formula; space group; theory; remark; result
TiHf₂O₅; P1̄, no. 2; r2SCAN+U; -; "largest atomic moment 1.29 μB; magnetisation 0.00 T; lead of parallel spins over the best other order -78 meV per magnetic atom"
Nb₄Gd₃O₃; C2/m, no. 12; r2SCAN meta-GGA; -; "largest atomic moment 6.95 μB; magnetisation 0.00 T; size of the spin polarisation at Fermi level 0.00 %; lead of parallel spins over the best other order -21 meV per magnetic atom"
ZrNiN₂; R3̄m, no. 166; r2SCAN meta-GGA; -; "largest atomic moment 1.48 μB; magnetisation 0.00 T; lead of parallel spins over the best other order -32.7 meV per magnetic atom"
Ni₄CoFe; Pmmm, no. 47; r2SCAN meta-GGA; -; "largest atomic moment 3.02 μB; magnetisation 1.35 T; size of the spin polarisation at Fermi level 60 %; lead of parallel spins over the best other order 41 meV per magnetic atom"
Ag2Ir2O5; P2/m; r2SCAN meta-GGA; -; "largest atomic moment 0.05 μB; magnetisation 0.00 T; size of the spin polarisation at Fermi level 1 %"
Al₉Fe₂Ba; P6/mmm, no. 191; r2SCAN meta-GGA; -; "largest atomic moment 1.19 μB; magnetisation 0.00 T; size of the spin polarisation at Fermi level 0.00 %; lead of parallel spins over the best other order -29 meV per magnetic atom"
AgMoPO4F2; P-1; r2SCAN+U; -; "largest atomic moment 1.13 μB; magnetisation 0.00 T; size of the spin polarisation at Fermi level 0.00 %; lead of parallel spins over the best other order -6 meV per magnetic atom"
YNbCo; P4/nmm; r2SCAN meta-GGA; -; "largest atomic moment 1.49 μB; magnetisation 0.00 T; size of the spin polarisation at Fermi level 0.00 %; lead of parallel spins over the best other order -59 meV per magnetic atom"
Zn₂VHf; R3m, no. 160; r2SCAN meta-GGA; -; "largest atomic moment 1.95 μB; magnetisation 0.00 T; size of the spin polarisation at Fermi level 0.00 %"
Sr₅GeP₂; I4̄, no. 82; r2SCAN meta-GGA; the magnetic order is undecided; "largest atomic moment 0.27 μB; magnetisation 0.01 T; size of the spin polarisation at Fermi level 97 %; lead of parallel spins over the best other order 1 meV per magnetic atom"
Sr₅C₂Te; P6̄m2, no. 187; r2SCAN meta-GGA; the magnetic order is undecided; "largest atomic moment 0.04 μB; magnetisation 0.03 T; size of the spin polarisation at Fermi level 48 %"
Ru₂RhO₆; P4₂/mnm, no. 136; r2SCAN meta-GGA; -; "largest atomic moment 0.59 μB; magnetisation 0.00 T; size of the spin polarisation at Fermi level 0.00 %; lead of parallel spins over the best other order -22 meV per magnetic atom"
InCoCuO₄; P2₁/c, no. 14; r2SCAN+U; -; "largest atomic moment 2.79 μB; magnetisation 0.00 T; lead of parallel spins over the best other order -70 meV per magnetic atom"
Na2V6O15; P21/m; r2SCAN+U; -; "largest atomic moment 0.42 μB; magnetisation 0.03 T; size of the spin polarisation at Fermi level 34 %; lead of parallel spins over the best other order -6 meV per magnetic atom"
Nb2Mn; P42/mnm; r2SCAN meta-GGA; -; "largest atomic moment 3.18 μB; magnetisation 0.12 T; size of the spin polarisation at Fermi level 22 %; lead of parallel spins over the best other order -56 meV per magnetic atom"
MoLuO₃; Pnma, no. 62; r2SCAN meta-GGA; -; "largest atomic moment 1.50 μB; magnetisation 0.00 T; lead of parallel spins over the best other order -144 meV per magnetic atom"